DFT results

crystal; space group; functional; max. Γ phonon freq. (computed cell) [1/cm]; highest spin magnetic moment among all atomic sites [Bohr magnetons]
ordered Mo0.5W0.5O2; P4/mmm; DFT-HSE06; 726.1; 1.494